Formula; Space group; Functional; Remark; Result
monoclinic Cu₂Ga₂SeS₃; C2; GGA-PBEsol; -; "hole effective mass (harmonic mean over directions) 0.284 m₀; Hill shear modulus 35.77 GPa; E_VRH 93.78 GPa; highest phonon frequency at q = 0 for the cell used in the calculation 344.4 cm^-1; enthalpy of mixing ΔH_mix from the I4̄2d end members CuGaSe₂ and CuGaS₂ 4.823 meV/atom; ν (Hill average) 0.311"
CsRbLi2Mg2O4; Cm; TASK; doubtful; hole effective mass (harmonic mean over directions) 3.083 m₀
Hg2At3Br; Cm; TASK; doubtful; hole effective mass (harmonic mean over directions) 1.459 m₀
triclinic LaLu₃S₈; P1; r²SCAN; -; hole effective mass (harmonic mean over directions) 1.046 m₀
Ba2PtSe; P4/mmm; r²SCAN; -; hole effective mass (harmonic mean over directions) 0.350 m₀
trigonal GaB₂P₂Sb; P3m1; AK13; -; hole effective mass (harmonic mean over directions) 0.254 m₀
rhombohedral NaLiSn₂Cl₆; R3; r²SCAN; -; "hole effective mass (harmonic mean over directions) 3.682 m₀; Hill shear modulus 4.90 GPa; E_VRH 12.66 GPa; c11 20.44 GPa; c12 12.01 GPa"
Rb3NbSe3Te; R3m; vdW-DF3-opt2; -; hole effective mass (harmonic mean over directions) 1.900 m₀
Be2ZnCdTe4; Pc; r²SCAN; -; hole effective mass (harmonic mean over directions) 0.346 m₀
monoclinic ScSeO₃Cl; P2₁/m; GGA-PBEsol; doubtful; hole effective mass (harmonic mean over directions) 1.786 m₀
orthorhombic BaAu₂SnS₄; I222; r²SCAN; -; hole effective mass (harmonic mean over directions) 0.604 m₀
MgIn2Se2S2; P1; HLE17; -; hole effective mass (harmonic mean over directions) 0.702 m₀
monoclinic MgAsPN₄; Cc; r²SCAN; doubtful; hole effective mass (harmonic mean over directions) 1.703 m₀
monoclinic Ba₂YAu₅S₆; C2/m; optB88-vdW; -; hole effective mass (harmonic mean over directions) 0.539 m₀
orthorhombic PtSnS; Pca2₁; r²SCAN; doubtful; hole effective mass (harmonic mean over directions) 0.397 m₀
beta-BaHfP₂O₈; -; r²SCAN; doubtful; hole effective mass (harmonic mean over directions) 2.745 m₀